Simulation summary

[transition-state theory on HSE06-D3(BJ)//r2SCAN+rVV10] amorphous Si3N4 with 4.3 NH2 and 4.3 NH per 100 Å² of surface, tricarbonyl(1,3-cyclohexadiene)ruthenium adsorbed on a full inhibitor layer of acetylacetone (enol) (bound by Hacac + NH2* → C5H7O2* + NH3; 3.4 per nm²), less one molecule per cell,, surface cell area 1.16 nm², p = 10 Pa (remark: not checked against measurements; one patch of a glass that a learned potential made; the slab has a lower form; with estimated vibrations): log10 of the equilibrium fractional coverage by the intact molecule, ignoring reactions (250 °C) = -7.7